Simulation summary

At the PBEsol on HSE06 geometries level, a tungsten-on-indium substitution neighboring the indium vacancy in bixbyite In2O3 [Ia-3, cubic] (charge +1, spin 1/2, on the In site with 6 O at a mean 2.18 Å and the In site with 6 O at a mean 2.19 Å, about C1 symmetry, nucleus: In with 6 O at 2.15 to 2.20 Å, 4.51 Å from the atom with the most spin) (remark: this charge is never the stable one) shows an e²Qq/h of ¹¹⁵In of 140 MHz and a net unpaired spin inside the atomic Voronoi polyhedron of 0.001 electrons.